{"formula": "vacancy of oxygen at the 180-degree domain wall on (100) in polar orthorhombic (Pca21) Hf0.5Zr0.5O2", "case": "with the tetragonal pattern kept and the polar layers in register, cations ordered in planes that alternate along c, charge 0, defect at (0.25, 0.25, 0.25) of the non-polar parent's cell, 4-fold O site, one defect per 51 Å² of wall, wall moving with oxygen staying in its cation tetrahedron", "xc": "HSE06 on r²SCAN+rVV10 geometries", "remark": "not checked against measurements; depends on the cell's width", "barrier for the same area of wall without the defect [eV]": 0.297}
{"formula": "a-SiO2 with OH:Si = 1:6 (Si36O75H6 cell)", "case": "reaction Si-O + NH3 → Si-NH2 + H-O of one molecule with one Si-O bond, mean over 3 typical bonds", "xc": "PBE0-D3(BJ) on r²SCAN+rVV10 geometries", "remark": "the same calculation in r2SCAN+rVV10 missed its lab check on reaction energies; the glass is a bond-switching model", "reaction energy (from the free gas and the empty glass, negative if favourable) [eV]": 0.92}
{"formula": "the aqueous oxidation of the Si-Ge bond of Si(OSiH3)(GeH3)2-GeH3 (a cluster model of SiGe under its native oxide) by HO2⁻", "case": "3 further explicit waters, etchant at 1 mol/L, multistep oxidation", "xc": "ωB97M-V/SMD//B3LYP-D4", "remark": "this method missed its lab check; the change with temperature is unreliable; rough, as its top isn't a saddle; ωB97M-V's barriers for Ge and SiGe are far above those from measured etch rates", "Gibbs energy barrier at 80 °C (largest rise from the reactants or any minimum reached first) [kJ/mol]": 33.7, "log10 of the Eyring rate per bond in s⁻¹ (80 °C, 1 mol/L of etchant)": 7.9}
{"formula": "Hf0.5Zr0.5O2 (polar orthorhombic, No. 29) doped with In and Ta on 6.25% and 6.25% of the cation sites respectively", "case": "stress-free, one quasi-random Hf14Zr14In2Ta2O64 cell", "xc": "DFT-r2SCAN", "remark": "not checked against measurements", "lattice constant a [Å]": 5.268, "lattice constant b [Å]": 5.044, "lattice constant c [Å]": 5.078}
{"formula": "Si(100) 2×1 with both atoms of every dimer bearing one F", "case": "etch step (*Si)GeF3 + F(g) → *Si• + GeF4(g) (F• breaking the last Ge-Si back bond, from the Ge side; once the site has reacted with 2 F2; Ge in place of the reacting Si atom), 1.18 nm² cell", "xc": "HSE06-D3(BJ)//r²SCAN+rVV10 with a ωB97M-V cluster correction", "remark": "not checked against measurements; its electronic state is in doubt", "reaction energy (from the separated reactants to the adsorbed products, before desorption) [eV]": -3.20, "desorption energy of the gaseous product [eV]": 0.45}
{"formula": "NbAl3", "sg": "I4/mmm", "case": "(112) surface, axes: 3.8 × 3.8 × 8.6 Å", "xc": "rev-vdW-DF2", "remark": "not checked against measurements", "surface energy [J/m²]": 1.85}
{"formula": "rhombohedral Bi2Te3", "case": "chlorine interstitial (Cl(i)), with the pure elements as reservoirs", "xc": "DFT-HSE06", "remark": "a lower state may be missing; not checked against measurements", "formation energy with Fermi level in mid gap [eV]": 0.73, "most stable charge with Fermi level in mid gap [e]": -1, "formation energy with Fermi level at valence band top (charge +1) [eV]": 0.39, "formation energy with Fermi level at valence band top (charge -1) [eV]": 1.15}
{"formula": "anatase-type TiO2", "case": "(112) film at -0.5% biaxial strain, space group C2/c", "xc": "DFT-PBEsol", "remark": "not checked against measurements", "calculated band gap [eV]": 2.13}
{"formula": "Cu interstitial in hydrogenated amorphous silicon carbonitride (a-SiCN:H, 39 at.% H)", "case": "Fermi level at mid-gap", "xc": "DD-PBE0 on r²SCAN geometries", "remark": "not checked against measurements; the glass is a bond-switching model; no lower charge was tried", "most stable charge state [e]": 1}
{"formula": "reaction Mo((CH3)3CN)2(N(CH3)2)2* + O* → Mo((CH3)3CN)2(CH3NCH2)(N(CH3)2)* + OH* on Mo(110) precovered with 9.1 O per nm²", "case": "1.75 nm² cell", "xc": "optB88-vdW//rev-vdW-DF2", "remark": "the same calculation in rev-vdW-DF2 missed its lab check on clean surfaces' barriers; the clean surface's cell may differ in width", "energy of the transition state less that on the clean surface, both relative to the gas [eV]": 2.07}
{"formula": "3 W atoms clustered on an α-cristobalite SiO2(101) surface having 4.9 single surface hydroxyls (one OH per Si) per nm²", "case": "lowest form found, unreacted with the surface", "xc": "r²SCAN+rVV10", "remark": "this method missed its lab check; may include a change of the surface itself; rests on an intact structure that is metastable against reacting with the surface", "energy to detach one atom as an isolated adatom [eV]": 4.60}
{"formula": "gaseous GeH2I2⁺", "case": "doublet, rearranged, cation of: diiodogermane", "xc": "ωB97X-D3(BJ)", "Hirshfeld charge on the Ge atom [e]": 0.40, "Hirshfeld charge on each H atom [e]": 0.02, "Hirshfeld charge on each I atom [e]": 0.28, "Hirshfeld spin population on the Ge atom": 0.01, "Hirshfeld spin population on each H atom": 0.00, "Hirshfeld spin population on each I atom": 0.50}
{"formula": "one Na atom on free-standing monolayer 1H-MoS2 with two S vacancies, one in each face and as close as they can be", "xc": "rev-vdW-DF2 on r²SCAN+rVV10 geometries", "remark": "the same calculation in r2SCAN+rVV10 missed its lab check", "binding energy (at its deepest site, against the free atom, positive if bound) [eV]": 2.14, "energy relative to the free atom (at the transition state for passing through) [eV]": 4.09, "energy relative to an adatom on the pristine sheet (at its deepest site) [eV]": -0.95, "energy relative to an adatom on the pristine sheet (at the transition state for passing through) [eV]": 5.27}
{"formula": "monoclinic ZnGaInO4", "sg": "P2/m, monoclinic", "case": "zinc–hydrogen complex (Zn(Ga)–H(i)), Ga and Zn ordered in rows, charge +1, spin 1/2, about C1 symmetry, nucleus: In with 6 O at 2.15 to 2.24 Å, 4.66 Å from the atom with the most spin", "xc": "DFT-HSE06", "remark": "the isotropic part lacks core polarization", "principal ¹¹⁵In hyperfine value (smallest in size) [MHz]": -22.8, "principal ¹¹⁵In hyperfine value (middle in size) [MHz]": -24.2, "principal ¹¹⁵In hyperfine value (largest in size) [MHz]": -24.3}
{"formula": "gas-phase reaction SnH3(NEt2) → SnH2 + HNEt2", "xc": "transition-state theory on PBE0-D3(BJ)", "remark": "not checked against measurements", "log10 of the high-pressure rate constant in s⁻¹ (200 °C)": -6.0, "log10 of the high-pressure rate constant in s⁻¹ (300 °C)": -2.6, "log10 of the high-pressure rate constant in s⁻¹ (400 °C)": -0.2}
{"formula": "Ga DB backed by three N atoms near the interface of SiO2 with the polar faces of Al0.25Ga0.75N", "case": "0.6 Å into the Al0.25Ga0.75N from interface 1, the metal face, (0001), of Al0.25Ga0.75N against SiO2, total charge 0, reaction: Ga• + HCl → Ga-Cl + H", "xc": "DFT-HSE06", "remark": "one path at one site in one model; the released atom ends up bonded, not free; an end point may not be fully relaxed; may include a change elsewhere in the stack; the path dips below its start; not checked against measurements", "reaction energy (final less initial state) [eV]": -0.65}
{"formula": "Cu in place of one Pd atom 1.9 Å below the Pd(100) surface", "xc": "rev-vdW-DF2", "height of Cu above the clean surface's top atoms [Å]": -1.94, "displacement of Cu from the lattice site [Å]": 0.01, "distance from Cu to the nearest Pd [Å]": 2.71, "Bader charge of Cu [e]": 0.30, "largest displacement of a host atom [Å]": 0.05}
{"formula": "bare zinc-blende ZnS(110)", "case": "surface Zn atom (bonded to 3 S; 0.5 Å below the surface's top heavy atom; one of 6 alike)", "xc": "r²SCAN ΔSCF on r²SCAN+rVV10 geometries", "remark": "its lab check passed, but had no case like this", "core-level Zn 2p3/2 binding-energy shift (relative to the substrate's own line) [eV]": 0.34, "initial-state part of the Zn 2p3/2 shift (relative to the substrate's own line) [eV]": 0.10, "final-state (screening) part of the Zn 2p3/2 shift (relative to the substrate's own line) [eV]": 0.24}
{"formula": "GaMe3 adsorbed on amorphous Al2O3 with 7.2 F per nm²", "case": "coverage 0.90 per nm², reacted: split into GaC2H6 (on F) and CH3 (on Al), 1 Ga-C bond opened", "xc": "HSE06-D3//r²SCAN+rVV10", "remark": "not checked against measurements; one small patch, and a learned potential made the glass; the surface is metastable, as it has a lower form; other products may be lower", "reactive adsorption energy from the gas (negative if exothermic) [eV]": -1.12}
{"formula": "Ni(CH2CHCH2)Cp adsorbed on Al/Ni-terminated NiAl(110) precovered with 0.6 Ni(Cp) per nm²", "case": "1.64 nm² cell", "xc": "r²SCAN+rVV10//rev-vdW-DF2", "remark": "the same calculation in rev-vdW-DF2 missed its lab check on clean surfaces; the clean surface's cell may differ in width", "change in adsorption energy from the clean surface (positive if weaker) [eV]": -0.11}
{"formula": "a-Ga2O3", "case": "Ga atom (bonded to 5 O; to 6 O without the defect; 3.57 Å from the defect) at interstitial H (charge -1; as H on metal; nearest metals Ga at 1.6 Å, Ga at 1.9 Å, Ga at 2.8 Å, Ga at 2.9 Å and Ga at 2.9 Å)", "xc": "HSE06 on r²SCAN geometries", "remark": "such values missed their lab check; a learned potential made the glass; usually not the lowest form at this charge", "quadrupole coupling C_Q of ⁷¹Ga [MHz]": -20.8}
{"formula": "rhombohedral Ga3Au6Sr2", "sg": "R-3c, rhombohedral", "case": "r2SCAN structure", "xc": "PBEsol + Boltzmann transport with a constant relaxation time", "remark": "the same calculation in r2SCAN missed its lab check on Hall coefficients for a constant mean free path", "ordinary weak-field Hall coefficient at 295 K (negative if electron-like) (field along a) [×10⁻¹⁰ m³/C]": -10.3, "ordinary weak-field Hall coefficient at 295 K (negative if electron-like) (field along c) [×10⁻¹⁰ m³/C]": -3.68, "ordinary weak-field Hall coefficient at 295 K (negative if electron-like) (averaged over directions) [×10⁻¹⁰ m³/C]": -8.11}
{"formula": "the gas-phase dissociative ionization e⁻ + PCl4 → PCl3 + Cl⁺ + 2 e⁻", "xc": "PBE0-D3(BJ)//ωB97X-D3(BJ)", "remark": "not checked against measurements", "thermochemical threshold energy at 0 K [eV]": 14.10}
{"formula": "bare Cu(111)", "case": "reaction HfCp(NMe2)3 → C11H22HfN3* + H* (by C-H scission; HfCp(NMe2)3 = (cyclopentadienyl)tris(dimethylamido)hafnium) at a full inhibitor layer of methanethiol (bound by MeSH → CH3S* + ½ H2; 6.1 per nm²), less one molecule per cell,, 1.48 nm² cell, gas at 10 Pa", "xc": "transition-state theory on rev-vdW-DF2//r²SCAN+rVV10", "remark": "not checked against measurements; an unconfirmed saddle; the inhibitors move aside, over an unknown barrier; with estimated vibrations", "Arrhenius activation energy of the reaction from the adsorbed state (250 °C) [eV]": 0.85, "log10 of the rate constant of the reaction from the adsorbed state in s⁻¹ (250 °C)": 4.6, "log10 of the reaction probability per collision (250 °C)": -8.3}